## intermetallic GaMn [Pm-3m]
SCAN results
remark: not the ground state
density of states within about 0.4 eV of the Fermi level: 0.589 states/eV per atom
largest spin moment on one atom: 3.650 μB

## Hf3AlC2 MAX phase [P6_3/mmc]
rSCAN results
density of states within about 0.4 eV of the Fermi level: 0.225 states/eV per atom

## Sc8P3I3 [C2/m], under uniaxial strain of -1.5% in the [001] direction
LDA results
density of states within about 0.4 eV of the Fermi level: 0.829 states/eV per atom

## intermetallic WAl5 [P6_322]
r²SCAN results
density of states within about 0.4 eV of the Fermi level: 0.165 states/eV per atom